Formula; Symmetry; Method; Result
SrGa2P2; P6_3/mmc; LDA; formation energy from the elements -0.70 eV per atom
LaInS2; P6_3/mmc; MACE-MPA-0 (machine-learned potential); mean atomic volume 29.7 Å³ per atom
ZrTi5O6; P-62m; MACE-MPA-0 (machine-learned potential); formation energy from the elements -2.51 eV per atom
Hf2PdSb3; P-4m2; r2SCAN+SOC; mean density of states in a window of roughly ±0.2 eV centred on E_F 0.455 states/eV per atom